Q: What does PBE0-D3(BJ)//ωB97X-D3(BJ) give for gaseous CoH(iPr-amd)⁺ (quintet, cation of: (N,N'-diisopropylacetamidinato)hydridocobalt) (remark: the triplet is spin-contaminated, so the true gap may differ much; a ground state's spin is unsure)?
A: The electronic energy of the triplet relative to the quintet is 0.11 eV.